Sc3Fe4Ge2Si2 (space group Immm); GGA-PBEsol (remark: not the ground state); cell length a: 3.823 angstrom; length of lattice vector b: 6.569 angstrom; cell length c: 12.64 angstrom
ZrRuRhGa (space group F-43m), Hf(Zr), 1/8 substitution; r2SCAN meta-GGA; cell length a: 6.261 angstrom; ⟨d_NN⟩ (dopant site, 8-fold coordination): 2.702 angstrom; volume change per atom: -0.185 %
Sn3O4 (space group P2_1/c), Zr(Sn) (6-fold site), Zr doping level: 8.33%; HSE06+D3; cell length a: 8.157 angstrom; length of lattice vector b: 4.866 angstrom; cell length c: 5.789 angstrom; ⟨d_NN⟩ (dopant site, 6-fold coordination): 2.097 angstrom; volume change per atom: 0.825 %
Ra2ZrO4 (space group I4/mmm); HSE06 hybrid DFT; cell length a: 4.227 angstrom; cell length c: 13.88 angstrom; calculated density: 8.135 g/cm^3; ⟨d_NN⟩: 2.304 angstrom; minimum distance between any two atoms: 2.105 angstrom
CdGeP2 chalcopyrite, Mg(Ge), 1/8 substitution; r2SCAN meta-GGA; cell length a: 5.728 angstrom; cell length c: 11.09 angstrom; ⟨d_NN⟩ (dopant site, 4-fold coordination): 2.500 angstrom; volume change per atom: 1.293 %
CuAlBr4 (space group P-42c), Zn(Al), 1/4 substitution; r2SCAN meta-GGA; cell length a: 5.878 angstrom; cell length c: 10.24 angstrom; ⟨d_NN⟩ (dopant site, 4-fold coordination): 2.415 angstrom; volume change per atom: 0.869 %
UPd2Si2 (space group Fmmm), Cd(Pd), 1/12 substitution; GGA-PBEsol; cell length a: 5.683 angstrom; length of lattice vector b: 5.677 angstrom; cell length c: 10.30 angstrom; ⟨d_NN⟩ (dopant site, 4-fold coordination): 2.575 angstrom; volume change per atom: 1.366 %
NaCl-type GaTe, Si(Ga), 1/27 substitution; r2SCAN meta-GGA; cell length a: 5.865 angstrom; ⟨d_NN⟩ (dopant site, 6-fold coordination): 2.881 angstrom; volume change per atom: -0.144 %